Computed values

gaseous RhH3, name: rhodium trihydride / binary-encounter-Bethe (BEB) theory on Hartree-Fock orbitals with an ωB97M-V threshold (remark: not checked against measurements; Hartree-Fock's electronic state may differ from DFT's) / σ<sub>ion</sub> (total, electron impact, 10 eV) 0.0753 Å² / σ<sub>ion</sub> (total, electron impact, 12 eV) 0.365 Å² / σ<sub>ion</sub> (total, electron impact, 15 eV) 1.53 Å² / σ<sub>ion</sub> (total, electron impact, 20 eV) 3.32 Å² / σ<sub>ion</sub> (total, electron impact, 30 eV) 5.49 Å² / σ<sub>ion</sub> (total, electron impact, 50 eV) 7.08 Å²